Calculated properties

According to r2SCAN, a neutral O vacancy in Ca5Ir3O12 (P-62m) has a vacancy-induced change in total magnetic moment of 0.19 Bohr magnetons.
At the r2SCANh level, MgFeCrO4 (P4122) shows a calculated E_g (direct) of 2.74 eV, a D_calc of 4.56 g/cm3 and an energy relative to competing phases of -3 meV/atom.
At the r2SCAN level, NbMoB (Cmcm) shows a compression modulus of 256 GPa.
According to r2SCAN+rVV10, Ag2Cd2SnSe5 (C2/m) has a compression modulus of 71 GPa.
At the r2SCAN+rVV10 level, Na24Er7ScBr48 (P-1) shows a compression modulus of 22 GPa.
According to HSE06, KBaVO4 (Pnma) has a calculated E_g (direct) of 5.65 eV.
At the r2SCAN level, zirconium monogermanide (P213) shows a mean atomic volume of 19.6 Å³ per atom.
According to r2SCAN, Ba2YBiO6 (C2/m) has a magnetization M of 0.00 Bohr magnetons per atom.
At the r2SCAN level, NaMg6GaO8 (P4/mmm) shows a magnetization M of 0.00 Bohr magnetons per atom.
According to r2SCAN+rVV10, Nb3Se2 (I4/mmm) has an area-normalized exfoliation energy of 29.5 meV/Å² and an exfoliation energy excluding the vdW contribution of 6.6 meV/Å².
According to r2SCAN, nickel monophosphide (Pbca) has a D_calc of 5.96 g/cm3, an energy relative to competing phases of 16 meV/atom, an energy of cohesion of 4.48 eV atom⁻¹ and a density of states at the Fermi energy of 0.29 per eV per atom.
At the r2SCAN+U level, BaSr2V2O8 (01-15) (R-3m) shows a surface energy of 0.68 J/m^2.
According to r2SCAN+rVV10, for its lowest face, ScZr2Bi (Cmcm) has a surface formation energy per unit area of 0.92 J/m^2 and a work function of 3.00 eV.
According to r2SCAN, Sr2Ca2Al15 (0001) (R-3m) has a surface energy of 0.55 J/m^2.
At the HSE06, as a correction to r2SCAN level, HfSnO4 (1 1 1) (P2/c) (against: InP) (remark: about 0.3 eV less on a face of like energy) shows an ionization potential from the HSE06 hybrid functional of 8.60 eV and an EA (HSE06) of 3.39 eV.
According to r2SCAN+rVV10, Tl2HgTe2 (Pnma) (no spin) has a mean atomic volume of 33.8 Å³ per atom.